Calculated properties

According to B2GP-PLYP-D3(BJ)//ωB97X-D3(BJ), the gas-phase dissociative electron attachment e⁻ + SnEt2Cl2 → SnEt2Cl + Cl⁻ (remark: not checked against measurements) has a 0 K thermochemical threshold energy of 0.53 eV.
According to B2GP-PLYP-D3(BJ)//ωB97X-D3(BJ), the GeBr⁺ + H + 2e⁻ channel in electron ionization of gaseous GeHBr (remark: not checked against measurements) has a 0 K thermochemical threshold energy of 9.94 eV.
At the r²SCAN-D4//ωB97X-D3(BJ) level, the gas-phase ion-pair formation e⁻ + VCl3(SH) → VCl2(SH)⁺ + Cl⁻ + e⁻ (remark: not checked against measurements; the double hybrid and the other functionals disagree) shows a 0 K thermochemical threshold energy of 8.56 eV.
According to ωB97M-V//ωB97X-D3(BJ), the gas-phase dissociative electron attachment e⁻ + GeCl2(NMe2)2 → GeCl(NMe2)2⁻ + Cl (remark: not checked against measurements) has a 0 K thermochemical threshold energy of 1.59 eV.
At the PBE0-D3(BJ)//ωB97X-D3(BJ) level, the gas-phase electron-impact dissociative ionization SnHBr2 + e⁻ → H⁺ + SnBr2 + 2e⁻ (remark: not checked against measurements) shows a 0 K thermochemical threshold energy of 14.72 eV.
At the B2GP-PLYP-D3(BJ)//ωB97X-D3(BJ) level, the gas-phase dissociative ionization e⁻ + SiMe3Br → SiMe2Br⁺ + CH3 + 2 e⁻ (remark: not checked against measurements) shows a 0 K thermochemical threshold energy of 10.48 eV.
According to r²SCAN-D4//ωB97X-D3(BJ), the gas-phase dissociative ionization e⁻ + SnH3(NHMe) → SnH3⁺ + NHMe + 2 e⁻ (remark: not checked against measurements) has a 0 K thermochemical threshold energy of 10.28 eV.
According to B2GP-PLYP-D3(BJ)//ωB97X-D3(BJ), the gas-phase dissociative electron attachment e⁻ + GeMe3(StBu) → GeMe3 + StBu⁻ (remark: not checked against measurements) has a 0 K thermochemical threshold energy of 1.45 eV.
According to r²SCAN-D4//ωB97X-D3(BJ), the gas-phase ion-pair formation e⁻ + Fe(CO)4(CNMe) → Fe(CO)3(CNMe)⁻ + CO⁺ + e⁻ (CNMe: methyl isocyanide) (remark: not checked against measurements; the double hybrid and the other functionals disagree) has a 0 K thermochemical threshold energy of 13.65 eV.
According to B2GP-PLYP-D3(BJ)//ωB97X-D3(BJ), the gas-phase dissociative ionization e⁻ + Se(OH)(OMe) → Se(OMe) + OH⁺ + 2 e⁻ (remark: not checked against measurements) has a 0 K thermochemical threshold energy of 15.73 eV.
At the r²SCAN-D4//ωB97X-D3(BJ) level, the gas-phase ion-pair formation e⁻ + YBr2 → YBr⁺ + Br⁻ + e⁻ (remark: not checked against measurements) shows a 0 K thermochemical threshold energy of 7.59 eV.
At the ωB97M-V//ωB97X-D3(BJ) level, the gas-phase dissociative ionization e⁻ + SeO2Br → SeOBr⁺ + O + 2 e⁻ (remark: not checked against measurements) shows a 0 K thermochemical threshold energy of 11.76 eV.
According to B2GP-PLYP-D3(BJ)//ωB97X-D3(BJ), the gas-phase dissociative ionization e⁻ + MgEtCl → MgCl⁺ + C2H5 + 2 e⁻ (remark: not checked against measurements) has a 0 K thermochemical threshold energy of 10.09 eV.
According to PBE0-D3(BJ)//ωB97X-D3(BJ), the gas-phase dissociative ionization e⁻ + Mo(NtBu)2Me → Mo(NtBu)2⁺ + CH3 + 2 e⁻ (remark: not checked against measurements) has a 0 K thermochemical threshold energy of 9.05 eV.
According to r²SCAN-D4//ωB97X-D3(BJ), the gas-phase dissociative electron attachment e⁻ + tBu-dad → (CH3)3CNCHCHN⁻ + tBu (parent molecule: 1,4-di-tert-butyl-1,4-diazabutadiene) (remark: not checked against measurements) has a 0 K thermochemical threshold energy of 1.92 eV.
According to PBE0-D3(BJ)//ωB97X-D3(BJ), the gas-phase dissociative electron attachment e⁻ + Ni(CO)3(OH2) → Ni(CO)2(OH2)⁻ (as loosely held pieces) + CO (remark: not checked against measurements; the double hybrid and the other functionals disagree) has a 0 K thermochemical threshold energy of 0.52 eV.
According to PBE0-D3(BJ)//ωB97X-D3(BJ), dissociative electron capture by gaseous YCl3(OH2) to form the YCl3⁻ anion and neutral H2O (remark: not checked against measurements) has a 0 K thermochemical threshold energy of -0.40 eV.
According to CCSD(T)//ωB97X-D3(BJ), the gas-phase ion-pair formation e⁻ + MoOCl(OEt) → MoO(OEt)⁺ + Cl⁻ + e⁻ (remark: not checked against measurements; some of this molecule's thresholds have a large triples correction) has a 0 K thermochemical threshold energy of 8.39 eV.
According to ωB97M-V//ωB97X-D3(BJ), the gas-phase dissociative ionization e⁻ + SiOClBr → SiOCl + Br⁺ + 2 e⁻ (remark: not checked against measurements) has a 0 K thermochemical threshold energy of 15.26 eV.
According to B2GP-PLYP-D3(BJ)//ωB97X-D3(BJ), the gas-phase dissociative ionization e⁻ + Cr(acac)2 → Cr(acac) + acac⁺ (rearranged) + 2 e⁻ (acac: acetylacetonato) (remark: not checked against measurements) has a 0 K thermochemical threshold energy of 13.84 eV.
At the ωB97M-V//ωB97X-D3(BJ) level, the electron-induced dipolar dissociation of gaseous GeCl3(NCO) into Cl⁻ and GeCl2(NCO)⁺ (remark: not checked against measurements) shows a 0 K thermochemical threshold energy of 8.59 eV.
At the CCSD(T)//ωB97X-D3(BJ) level, the gas-phase dissociative electron attachment e⁻ + PClBr2 → PBr2 + Cl⁻ (remark: not checked against measurements) shows a 0 K thermochemical threshold energy of -0.37 eV.
At the r²SCAN-D4//ωB97X-D3(BJ) level, the HfH2Cl⁺ + Cl + 2e⁻ channel in electron ionization of gaseous HfH2Cl2 (remark: not checked against measurements) shows a 0 K thermochemical threshold energy of 13.00 eV.
According to r²SCAN-D4//ωB97X-D3(BJ), the gas-phase dissociative electron attachment e⁻ + PCl2(SMe) → PCl2⁻ + SMe (remark: not checked against measurements) has a 0 K thermochemical threshold energy of 1.12 eV.
At the PBE0-D3(BJ)//ωB97X-D3(BJ) level, the gas-phase dissociative electron attachment e⁻ + Pt(O2CH)2 → Pt(O2CH)⁻ (rearranged) + O2CH (remark: not checked against measurements) shows a 0 K thermochemical threshold energy of 2.34 eV.
According to ωB97M-V//ωB97X-D3(BJ), the reaction SiCl2(NCO)(g) + e⁻ → SiCl2(g) + NCO⁻(g) (remark: not checked against measurements) has a 0 K thermochemical threshold energy of -0.50 eV.
According to CCSD(T)//ωB97X-D3(BJ), the electron-induced dipolar dissociation of gaseous AlCl2(OSiH3) into Cl⁻ and AlCl(OSiH3)⁺ (remark: not checked against measurements) has a 0 K thermochemical threshold energy of 8.94 eV.
At the PBE0-D3(BJ)//ωB97X-D3(BJ) level, the gas-phase dissociative electron attachment e⁻ + HfCl3(StBu) → HfCl3 + StBu⁻ (remark: not checked against measurements) shows a 0 K thermochemical threshold energy of 2.00 eV.
According to PBE0-D3(BJ)//ωB97X-D3(BJ), the gas-phase dissociative ionization e⁻ + SiEtCl2 → SiEtCl + Cl⁺ + 2 e⁻ (remark: not checked against measurements) has a 0 K thermochemical threshold energy of 16.53 eV.
At the PBE0-D3(BJ)//ωB97X-D3(BJ) level, the gas-phase dissociative ionization e⁻ + TaO2Br → TaO2 + Br⁺ + 2 e⁻ (remark: not checked against measurements) shows a 0 K thermochemical threshold energy of 15.64 eV.
At the PBE0-D3(BJ)//ωB97X-D3(BJ) level, the gas-phase ion-pair formation e⁻ + InMe3(NH3) → InMe2(NH3)⁺ + CH3⁻ + e⁻ (remark: not checked against measurements) shows a 0 K thermochemical threshold energy of 7.81 eV.
At the ωB97M-V//ωB97X-D3(BJ) level, the gas-phase dissociative electron attachment e⁻ + Ti(OtBu)2 → Ti(OtBu) + OtBu⁻ (remark: not checked against measurements; a ground state's spin is unsure) shows a 0 K thermochemical threshold energy of 3.16 eV.